Calculated properties

Compound, Space group, System, Functional, Remark, Result, expt.
BaSrGa4O8, "P-31m, No. 162", -, GGA-PBEsol, without LO-TO splitting, highest-frequency Γ mode without LO–TO splitting 839 cm⁻¹, -
Ti4C2AsP, "P-6m2, No. 187", in the unit cell of Ti4C2SbP, SCAN, -, calculated band gap 0.00 eV, -
BiGa2Al3As6, "P3m1, No. 156", -, PET-OMat-S (machine-learned potential), -, ΔEf -0.27 eV per atom, -
Y2SSe2, "C2/m, No. 12", -, DFT-LDA, -, ΔEf -2.05 eV per atom, -
SrWF6, "P312, No. 149", -, PBEsol+U, -, lowest zone-center optical phonon frequency (negative if imaginary) 53.26 cm⁻¹, -
CaNi4O8, "R-3m, No. 166", "(0001) in-plane biaxial strain of +1.5%, no out-of-plane cell relaxation", mBEEF, -, largest on-site spin moment 1.639 Bohr magnetons, -
LaHf2CoIr, "Cmcm, No. 63", -, r2SCAN+rVV10, -, N(E) within ~0.2 eV of EF 0.780 states/eV per atom, -
Ca3Hf3Sb2P4, "P-1, No. 2", -, PET-MAD-S 1.6 (machine-learned potential), without LO-TO splitting, highest-frequency Γ mode without LO–TO splitting 327 cm⁻¹, -
Pt6InGe, P4/mmm, -, GGA-PBEsol, -, mean atomic volume 15.4 Å3/atom, -
Sc2GeN, "P63/mmc, No. 194", -, GGA-PBEsol, -, mean atomic volume 15.0 Å3/atom, -
Sn3Si2Ge4C3, Cm, -, HSE, -, calculated band gap 0.00 eV, -
MoCoRh5Al, "Pmmm, No. 47", -, HSE, -, mean atomic volume 13.2 Å3/atom, -
ZnSn, C2/m, -, HSE, "doubtful: differences from other cells or methods may come from unequal k-meshes, smearings or other settings", N(E) within ~0.2 eV of EF 0.348 states/eV per atom; average Fermi velocity 13.74 10⁵ m/s, -
Sc3CoAl3Ge2, "P-62m, No. 189", -, r²SCAN, -, mean atomic volume 16.8 Å3/atom, -
LaScSe2O2, "Aea2, No. 41", -, r²SCAN, -, ΔEf -2.63 eV per atom, -
Ti5NbC2N4, Amm2, -, GGA-PBEsol, -, N(E) within ~0.4 eV of EF 0.422 states/eV per atom; G_Hill 90.26 GPa; aggregate Young's modulus Y (VRH) 239.6 GPa; Poisson's ratio from the Hill-averaged bulk and shear moduli 0.328; aggregate compressional wave velocity VP 8.045 km/s; transverse acoustic velocity vT in polycrystalline form 4.074 km/s, -
Zr3S2Se4, "P-3m1, No. 164", +2% isotropic strain within the (0001) plane, SCAN+rVV10, -, strain energy Es 8.520 meV atom⁻¹; mean biaxial stress (tension positive) 2.734 GPa, -
TiMoNiAu, "P4mm, No. 99", -, SevenNet-l3i5 (machine-learned potential), doubtful: the cell is unstable against strain in DFT, C44 41.13 GPa; Poisson's ratio from the Hill-averaged bulk and shear moduli 0.397; aggregate compressional wave velocity VP 4.102 km/s; transverse acoustic velocity vT in polycrystalline form 1.699 km/s; Debye temperature ΘD from the average sound velocity 230.2 K, -
GeSi3, "P-4m2, No. 115", under 1 GPa pressure, PET-MAD-S 1.6 (machine-learned potential), -, average lattice thermal conductivity at 300 K 87.67 W m-1 K-1; phonon thermal conductivity perpendicular to the c-axis at 300 K 93.71 W m-1 K-1; lattice thermal conductivity κL along c at 300 K 75.58 W m-1 K-1; Tr(κL)/3 at 300 K with zero isotopic mass variance 97.90 W m-1 K-1, "Si0.75Ge0.25 (alloy, amorphous): thermal conductivity = 0.76 W/(m K) (film, differential 3-omega), thermal conductivity = 0.76 W/(m K) (298 K, sputtered film, out-of-plane)"
Zr2CO, "R3m, No. 160", -, PET-OMAD-S (machine-learned potential), -, bulk modulus 188 GPa, -
Mg4Pt2GaGe, P-6m2, -, GGA-PBEsol, without LO-TO splitting, highest-frequency Γ mode without LO–TO splitting 329 cm⁻¹, -
TiFe2Cr, P4/mmm, -, r²SCAN, doubtful; without LO-TO splitting, highest-frequency Γ mode without LO–TO splitting 287 cm⁻¹, -
FrKI2, "R-3m, No. 166", -3% isotropic strain within the (0001) plane, r²SCAN, -, calculated band gap 4.15 eV, -
Sr4InGa5Si2, "Imm2, No. 44", in the unit cell of Ba4InGa5Si2, r²SCAN, -, N(E) within ~0.4 eV of EF 0.347 states/eV per atom, -